Simulation summary

Formula, Space group, Functional, Lowest principal value of ρe-ph at 300 K from the r2SCAN functional [μΩ-cm], Resistivity anisotropy ρ_max/ρ_min (r2SCAN), Phonon-limited resistivity at 77 K from the Ziman formula (r2SCAN) [μΩ-cm], Phonon-limited (1/ρ)(dρ/dT) at T = 300 K from r2SCAN [% per K], r2SCAN Drude scattering time τ at 300 K [fs], Drude plasma frequency calculated with r2SCAN [eV]
RbCu2Te2, I4/mmm, DFT-r2SCAN, 28.79, 19.00, 9.16, 0.342, 13.1, 2.98
Zr6RuBi2, P-62m, DFT-r2SCAN, 82.49, 4.17, 35.64, 0.34, 3.2, 3.01
Ni2Ga3, P-3m1, DFT-r2SCAN, 6.28, 1.47, 0.96, 0.369, 22.8, 5.53
GeNTi2, No. 194, DFT-r2SCAN, 15.57, 2.69, 2.08, 0.416, 9.1, 5.21